Computed values

Task: estimate the r2SCAN+rVV10 result for the (10-12) surface plane of hexagonal Th2Mg3Cd (space group P6_3/mmc, No. 194).
Answer: work function 3.45 eV

Task: estimate the DFT-r2SCAN result for the (110) surface plane of cubic BaMoO3.
Answer: work function 3.72 eV

Task: estimate the DFT-r2SCAN result for the (100) surface plane of tetragonal BaAl3Sn (space group I4mm, No. 107).
Answer: work function 3.58 eV

Task: estimate the DFT-r2SCAN result for the (10-14) surface of Y2AsS (space group R-3m).
Answer: work function 2.72 eV

Q: What does DFT-r2SCAN give for the (10-11) surface plane of rhombohedral Sc2CdO (space group R-3m, No. 166)?
A: The work function is 3.49 eV.

Task: estimate the DFT-r2SCAN result for the (110) surface plane of cubic HoRh2 (space group Fd-3m, No. 227).
Answer: work function 3.99 eV

Task: estimate the DFT-PBEsol result for the (021) surface plane of orthorhombic La3Ni3Zn (space group Cmcm, No. 63) (no spin).
Answer: work function 2.65 eV

Q: What does r2SCAN+rVV10 give for the (001) surface plane of orthorhombic Pd2Te (space group Pnma, No. 62)?
A: The work function is 4.73 eV.

Task: estimate the DFT-r2SCAN result for the (110) surface plane of tetragonal RhIr4 (space group I4/m, No. 87).
Answer: work function 4.85 eV

Q: What does DFT-r2SCAN give for the (211) surface plane of tetragonal Zr3Ge (space group P4_2/n, No. 86)?
A: The work function is 3.99 eV.

Task: estimate the DFT-r2SCAN result for the (001) surface of ScZr4N5 (space group I4/m).
Answer: work function 2.01 eV

Q: What does DFT-r2SCAN give for the (111) surface plane of tetragonal Nb2B (space group I4/mcm, No. 140)?
A: The work function is 3.71 eV.

Task: estimate the DFT-r2SCAN result for the (01-12) surface plane of trigonal Li4MgHg (space group P-3m1, No. 164).
Answer: work function 3.42 eV

Q: What does DFT-r2SCAN give for the (30-31) surface plane of hexagonal TaPt3 (space group P6_3/mmc, No. 194)?
A: The work function is 5.22 eV.

Q: What does DFT-r2SCAN give for the (010) surface plane of orthorhombic ScRhSi2 (space group Pnma, No. 62)?
A: The work function is 4.30 eV.

Task: estimate the r2SCAN+rVV10 result for the (2-13) surface plane of triclinic Ti4GeSi7 (space group P-1, No. 2).
Answer: work function 4.53 eV

Task: estimate the DFT-r2SCAN result for the (001) surface plane of C49 HfSi2.
Answer: work function 4.37 eV
Measurements on HfSi2 (Cmcm) find a work function of 4.51 eV (298 K).

Task: estimate the DFT-r2SCAN result for the (012) surface plane of monoclinic Dy2PdGe (space group P2_1/m, No. 11).
Answer: work function 3.63 eV

Q: What does DFT-r2SCAN give for the (11-1) surface of Ba2Rh2Pb (space group C2/c)?
A: The work function is 2.50 eV.

Q: What does DFT-r2SCAN give for the (100) surface plane of bcc Zr?
A: The work function is 3.16 eV.
Measurements on Zr (β (bcc), Im-3m) find a work function of 4 eV (polycrystal).

Q: What does r2SCAN+rVV10 give for the (0001) surface plane of A7 Sb?
A: The work function is 4.26 eV.
Experimentally, Sb (rhombohedral, R-3m) has a work function of 4.55 eV.

Task: estimate the r2SCAN+rVV10 result for the (100) surface plane of monoclinic La3Pt8Ga3 (space group C2/m, No. 12).
Answer: work function 3.20 eV

Q: What does DFT-r2SCAN give for the (102) surface plane of tetragonal Sc5TlGa2 (space group I4/mcm, No. 140)?
A: The work function is 3.83 eV.

Task: estimate the DFT-PBEsol result for the (120) surface plane of orthorhombic Ti5Si4 (space group Pnma, No. 62).
Answer: work function 4.05 eV